First-principles data

MgSnSb2(110) surface (I-42d), 9.2 Å thick film; DFT-PBEsol; ionization potential 4.81 eV
CaZnSbH (R-3m), (11-20) surface, 10.8 Å film; HISS+SOC; ionization potential 4.59 eV
Cd2Hg2ZnTe5 (I-4m2), (100) surface, 4.5 Å film; DFT-r2SCAN; ionization potential 5.31 eV
AlBN2 (P-4m2), (100) surface, 12.6 Å film; DFT-r2SCAN; ionization potential 5.76 eV
HgZn2S3(100) surface (Imm2), 5.8 Å thick film; DFT-HSE06; ionization potential 6.51 eV
In5PAs4(010) surface (Imm2), 10.7 Å thick film; HSE03; ionization potential 5.21 eV
SrTiF6(110) surface (Fm-3m), 9.1 Å thick film; optB88-vdW; ionization potential 8.08 eV
P4N6O(010) surface (Pnnm), 10.3 Å thick film; DFT-r2SCAN; ionization potential 6.82 eV
B3NPAs(010) surface (Cm), 8.9 Å thick film; SG4; ionization potential 5.30 eV
Al2BAs3(100) surface (I-4m2), 7.5 Å thick film; DFT (LDA); ionization potential 4.98 eV
Cs3ClBr2 (P-3m1), (10-10) surface, 17.4 Å film; PBEsol+D3(BJ); ionization potential 4.43 eV
AgCuF6(10-10) surface (R-3), 4.5 Å thick film; r2SCAN+rVV10; ionization potential 9.21 eV
InGa4P4As (Cm), (010) surface, 7.9 Å film; DFT-HSE06; ionization potential 5.72 eV
NaCoNi2O6(010) surface (C2/m), 12.5 Å thick film; DFT-PBEsol; ionization potential 5.74 eV
BeCdSe2 (Pna21), (100) surface, 10.1 Å film; DFT-r2SCAN; ionization potential 6.13 eV
GdCuOSe(100) surface (P4/nmm), 3.9 Å thick film; DFT-HSE06; ionization potential 4.61 eV
TlHgCl3(010) surface (Pnma), 8.6 Å thick film; MS1; ionization potential 6.85 eV
W2S3Te (C2/m), nanosheet, layer number N = 1; DFT (LDA) (remark: doubtful); ionization potential 6.05 eV
Ba2CN2I2(010) surface (C2/m), 4.7 Å thick film; DFT-r2SCAN; ionization potential 5.29 eV
ThRhSb(110) surface (F-43m), 9.4 Å thick film; DFT-r2SCAN; ionization potential 3.63 eV
In2AlN3(100) surface (I-4m2), 8.4 Å thick film; DFT-PBEsol; ionization potential 5.29 eV
AgSnSb(110) surface (F-43m), 7.1 Å thick film; TASK; ionization potential 4.12 eV
MgCd3S2Se2(11-20) surface (R3m), 8.4 Å thick film; DFT-r2SCAN; ionization potential 6.18 eV
HfSn2Se6 (P-31m), sheet, 1 layer; r2SCAN+D3(BJ); ionization potential 6.43 eV